NH2 adsorbed on Al-terminated Al3Ta(110); RPBE//rev-vdW-DF2 (remark: the same calculation in rev-vdW-DF2 missed its lab check); E_form using NH₃ gas and H₂ gas as references -0.84 eV
single Fe atom on freestanding graphene with a double vacancy; HSE06+rVV10 on r2SCAN+rVV10 geometries (remark: the same calculation in r2SCAN+rVV10 missed its lab check); binding energy at the global-minimum site with respect to the free atom, positive if bound 5.40 eV; energy at the most stable site relative to an adatom on the pristine sheet -5.26 eV